α-bismuth triselenide was studied in PET-OMat-S+D3(BJ) (machine-learned potential), where its elastic stiffness constant C44 equals 21.20 GPa and its ν (Hill average) equals 0.283.

Na2Ta2O3S3 (R3) was studied in r2SCAN (remark: doubtful), where its m_e* equals 0.82 m0.

Within PBEsol, Mg5In2 (C2/m) (+1% biaxial strain in the (100) plane) is found to have a longest Mg–neighbour distance in the first coordination sphere of 3.818 Å and a lattice strain Δd/d_0 of the (100) planes of -0.885 %.

Within r2SCAN, a sheet of Bi3ScSe3Te3 (remark: doubtful) is found to have an EA of 5.0 eV.

tetragonal AgAlSi2N4 (I-4) was studied in PET-OMAD-S+D3(BJ) (machine-learned potential), where its elastic stiffness constant C44 equals 112.4 GPa, its ν (Hill average) equals 0.313, its polycrystalline longitudinal elastic wave velocity v_l equals 8.356 km s⁻¹, its v_t (polycrystal) equals 4.357 km s⁻¹ and its Debye temperature from elastic constants equals 666.2 K.

AlB3N4 (P-43m) (+1.5% uniaxial strain along [111]) was studied in PBE, where its cell volume per atom equals 7 Å3/atom.

beta-Si3N4 (P63/m) (+4.5% uniaxial strain along [11-20]) was studied in PBE, where its uniaxial stress (tension positive) equals 14.39 GPa.

eta2-AlCu (ε_biax = +1% in the (001) plane) was studied in PBEsol, where its density of electronic states g(E) within roughly 0.2 eV on either side of the Fermi level equals 0.204 states/eV per atom, its E_strained − E_unstrained equals 1.770 meV atom⁻¹ and its mean in-plane stress σ_∥ (positive = tensile) equals 2.211 GPa.

Within PBEsol, C15 HfV2 (Fd-3m) is found to have a formation energy from the elements of 0.0 eV/atom.

PbZnS2 (Cm) (+0.75% biaxial strain in the (010) plane) was studied in PBEsol, where its cell volume per atom equals 24 Å3/atom.

hexagonal Y3TiO6 (P-62m) (ε_biax = +2% in the (0001) plane) was studied in r2SCAN, where its net magnetization equals 0.1 μB per atom.

In3AlP4 (P-43m) (+2.4% biaxial strain in the (001) plane) was studied in r2SCAN+D3(BJ)-ATM, where its lowest ω_opt(Γ) (< 0 if imaginary) equals 70.83 1/cm and its mean electronic dielectric constant ε_∞ equals 9.036.

rhombohedral InGa2AlO6 (R3) was studied in MACE-MPA-0 (machine-learned potential), where its cell volume per atom equals 10 Å3/atom.

Within PBEsol, fluorite cerium(IV) oxide (ε_biax = +1% in the (001) plane) is found to have a density ρ of 7.169 g/cm³, a mean nearest-neighbor separation of 2.348 Å, a minimum distance from O to its nearest neighbors of 2.348 Å, a longest O–neighbour distance in the first coordination sphere of 2.348 Å and a lattice strain Δd/d_0 of the (001) planes of -0.601 %. Experimentally, unstrained CeO2 (Fm-3m) has a density of 7.3 g/cm³ (given as specific gravity).

Within PBE, orthorhombic PtNi3Si4 (Pmc2_1) (uniaxially strained by +1% along [100]) is found to have a unit cell dimension a of 3.423 Å, a lattice constant b of 11.46 Å, a unit-cell parameter c of 5.312 Å, a density ρ of 7.708 g/cm³, a mean nearest-neighbor separation of 2.318 Å and a minimum distance from Ni to its nearest neighbors of 2.287 Å.

Within PBE, monoclinic Tl6AsSbO6 (Cm) (remark: doubtful) is found to have a hole eff. mass (directional harmonic avg.) of 1.149 m0.